calcium magnesium copper phosphide (Ca$_3$Mg$_2$Cu$_2$P$_4$) [P$\bar{3}$m1, #164]
functional: PBEsol
remark: without LO-TO splitting
top zone-centre optical mode: 363 1/cm

YAuInAl$_4$ intermetallic [P4/mmm, #123]
functional: PBEsol
remark: without LO-TO splitting
top zone-centre optical mode: 318 1/cm